Computed values

Compound; Symmetry; Case; Method; Remark; Result
AgBC4N4; P-43m; (001)-plane biaxial strain: +1.6%, cell clamped out of plane; PBEsol; -; "median ħω of optical transitions 7.562 eV; energy difference ΔE with respect to the unstrained lattice 1.999 meV/atom; mean biaxial stress (tension positive) 1.250 GPa"
CaNbVO6; Cm; -; PBEsol; -; median ħω of optical transitions 6.110 eV
ordered Hf0.25Zr0.75O2; P422; -; MS-B86bl; -; median ħω of optical transitions 8.450 eV
Li3TaO4; I-43m; -; r²SCAN; doubtful: the cell isn't fully relaxed; median ħω of optical transitions 9.764 eV
CaTiO3; P4/mbm; -; HSE06+BSE; -; median ħω of optical transitions 6.064 eV
Sr4CaSnS6; C2/m; -; PBEsol; -; median ħω of optical transitions 4.983 eV
SrCa4MgO6; C2/m; -; MS-PBEl; -; median ħω of optical transitions 9.459 eV
MgTe; P42/mnm; -; TASK; -; median ħω of optical transitions 7.214 eV